Simulation summary

[r²SCAN+U] NiZrB2O6 (space group R-3, no. 148): mass that the first step gives off as O2 = 6.0 %